DFT results

| formula | symmetry | functional | occupied Sb 5s band centre relative to the VBM [eV] | 5p orbital population per Sb atom (occupied states) | 3p orbital population per Cl atom (occupied states) | occupied Cl 3p band centre relative to the VBM [eV] |
|---|---|---|---|---|---|---|
| KPb2SbCl8 | P2/m | r2SCAN+rVV10 | -7.45 | 1.9 | 5.5 | -2.50 |